DFT results

When orthorhombic ZrGeTe3 (Pnma) is calculated with r2SCAN+D4, the calculated lowest direct bandgap is 0.19 eV.